First-principles data

An O atom (in C5H5FeO3; bonded to 2 O) of the adsorbed product of the step O-Fe(C5H5)* + O3 → O-Fe(C5H5O3)* (earlier: FeCp2 binds at O-H and loses Cp as CpH) on hydroxylated α-cristobalite SiO2(101) (single silanols, 4.9 OH/nm²) (0.61 nm⁻² coverage) was studied in PBEsol ΔSCF on r2SCAN+rVV10 geometries (remark: not checked against measurements; the product may have lower forms; less sure, as electrons probably drifted into a level that the hole pulls down), where its ΔBE O 1s (ref. O bonded to 2 O in gas-phase O3) equals -6.86 eV.